SG4 run on Na2RbPS4 (I-42m) finished: elastic constant C13 = 13.89 GPa, elastic constant C33 = 28.06 GPa, elastic constant C44 = 9.02 GPa, Poisson's ratio (Hill average) = 0.315, longitudinal speed of sound in a polycrystal = 3.892 km/s, transverse speed of sound in a polycrystal = 2.022 km/s